DFT results

RuRh3Co2 (P3m1) by GGA-PBEsol (remark: without LO-TO splitting) => highest phonon wavenumber at q = 0 (without LO–TO splitting) 298 cm⁻¹
Fe3Hf4Mn (P4/mmm, no. 123), (110) facet, 4.4 Å slab by PBEsol+SOC => magnetization M 0.51 Bohr magnetons per atom
In2TeSe (R-3m) by MACE-MPA-0 (machine-learned potential) => elastic constant C44 19.00 GPa, Hill-averaged Poisson ratio 0.317
infinite-layer LaNiO2, Rh atom occupying a Ni lattice site (RhNi), 1 in every 8 substituted by r²SCAN => electronic DOS in a window of about ±0.4 eV centered on the Fermi energy 0.112 states/eV per atom, spin polarization near the Fermi level 35.74 %, total spin moment per cell 6.734 μB, highest spin moment of any atom 1.016 μB
AlBaGeHg2 (C2, no. 5) by GGA-PBEsol => cell volume per atom 24.6 Å3/atom
Hf3N5Ti2 (I4/mmm, no. 139), Sn atom occupying a Hf lattice site (SnHf) (site 2 of 2), 1 in every 15 substituted by r²SCAN => a-axis lattice constant 3.137 angstrom, unit cell dimension c 22.24 angstrom, average of the 6 shortest interatomic distances from the doping site 2.197 angstrom, atomic volume change ΔΩ/Ω_0 0.494 %
MoFePtNi (I-4m2), (100) surface, 5.4 Å film by PBEsol+DMFT => maximum long-time d-shell magnetic moment in the paramagnetic phase 2.686 μB, largest instantaneous d-shell magnetic moment 2.849 μB
Al2Ga2MgO8Zn (Imm2, no. 44) by GW (G₀W₀@HSE06) => theoretical band-gap energy 6.44 eV
Ba2O9SrTi3 (Cm, no. 8), K atom occupying a Ba lattice site (KBa), 1 in every 4 substituted by GGA-PBEsol => a-axis lattice constant 5.594 angstrom, b 16.76 angstrom, unit cell dimension c 3.932 angstrom, average of the 12 shortest interatomic distances from the doping site 2.824 angstrom, atomic volume change ΔΩ/Ω_0 -0.855 %
AlB2Fe2 (P4/mbm, no. 127), Cd atom occupying an Al lattice site (CdAl), 1 in every 6 substituted by GGA-PBEsol => substitutional energy 2.83 eV
Au2Bi2NaRb3 (Pm, no. 6) by HSE => a-axis lattice constant 6.526 angstrom, b 6.799 angstrom, unit cell dimension c 7.042 angstrom, density 6.087 g/cm3, average nearest-neighbor distance ⟨d_NN⟩ 3.169 angstrom, mean separation ⟨d⟩ between bismuth and its 2 closest neighbors 2.745 angstrom
AgAl7La2 (P-4m2, no. 115), neutral La antisite on the Al site (LaAl) (site 2 of 5), supercell size: 40 atoms, reference: pure elements by GGA-PBEsol => E_f 2.17 eV
zircon-type praseodymium chromate(V), (100) facet, 3.6 Å slab by GGA-PBEsol => surface formation energy 0.55 J/m^2
VTaO4 (P21/c), (010) surface, 7.0 Å film by LDA => workfunction 5.27 eV
Ca3Hg2As2P2 (Cm) by PET-OMAD-S (machine-learned potential) => cell volume per atom 22.2 Å3/atom
Al3RuTi2 (P63/mmc, no. 194) by r²SCAN => a-axis lattice constant 5.109 angstrom, unit cell dimension c 8.180 angstrom, density 4.989 g/cm3, average nearest-neighbor distance ⟨d_NN⟩ 2.650 angstrom, minimum atomic pair distance r_min 2.527 angstrom
N2TeU2 (I4/mmm, no. 139) by r²SCAN => electronic DOS in a window of about ±0.2 eV centered on the Fermi energy 0.737 states/eV per atom, spin polarization near the Fermi level 100 %, highest spin moment of any atom 1.594 μB
L21 Co2GeMn, Be atom occupying a Mn lattice site (BeMn), 1 in every 8 substituted by PBEsol+DMFT => maximum long-time d-shell magnetic moment in the paramagnetic phase 3.380 μB, largest instantaneous d-shell magnetic moment 3.567 μB
Al5InN5P (Cm, no. 8), neutral N vacancy (VN) (site 4 of 5), supercell size: 36 atoms, reference: pure elements by LDA (remark: doubtful: it includes the strain energy of another functional's geometry) => E_f 2.99 eV
Ga5RhZr3 (P-62m, no. 189), (10-10) facet, 22.9 Å slab by HISS (remark: doubtful: it includes the strain energy of another functional's geometry) => surface formation energy 1.65 J/m^2
MgCd3Zn2Te2S4 (Cm) by HSE => cell volume per atom 26.0 Å3/atom
GeRb2Zn (Cmcm, no. 63) by r2SCAN+SOC (remark: doubtful: it includes the strain energy of another functional's geometry) => heat of formation -0.18 eV per atom
ZrNbAlC (P-6m2) by r²SCAN => a-axis lattice constant 3.195 angstrom, unit cell dimension c 14.30 angstrom, density 5.862 g/cm3, average nearest-neighbor distance ⟨d_NN⟩ 2.410 angstrom, minimum atomic pair distance r_min 2.206 angstrom
GaLa2Ni2 (C2/c, no. 15), (010) facet, 8.2 Å slab by HSE => workfunction 2.98 eV
Zr2Sn3S5Se5 (P1), P substituting for S (site 1 of 5), 1 in 10 by BLYP (remark: doubtful: it includes the strain energy of another functional's geometry) => substitutional energy 1.66 eV
SeTeZn2 (I-42d, no. 122) by PET-OMat-S (machine-learned potential) => lowest Γ-point phonon frequency excluding acoustic modes (imaginary reported as negative) 58.37 cm⁻¹
Au2In, (101) film, about 9 Å thick, with Bi for the outermost In by HSE12 (remark: doubtful: this k-mesh is coarse for a metal) => workfunction 4.10 eV
GeSSe9Sn4 (Cm, no. 8), atomically thin sheet, layer count 1 by r2SCAN+D3(BJ) => heat of formation -0.31 eV per atom
CuI (P-3m1) by v2-sregTM => theoretical band-gap energy 1.85 eV; vs experiment: CuI (zincblende, F-43m): band gap 3.1 eV
LaNi6Cu6 (C2/m), Co substituting for Ni (12-fold site), 1 in 12 by AM05 => electronic DOS in a window of about ±0.4 eV centered on the Fermi energy 0.915 states/eV per atom, spin polarization near the Fermi level -15.36 %, highest spin moment of any atom 1.307 μB
Zr2RuPd (P4/mmm), Ag substituting for Ru, 1 in 8 by v2-sregTM => electronic DOS in a window of about ±0.4 eV centered on the Fermi energy 0.862 states/eV per atom
Co2Ni (I4/mmm, no. 139), (100) facet, 6.1 Å slab by MEAM (force field) => surface formation energy 2.05 J/m^2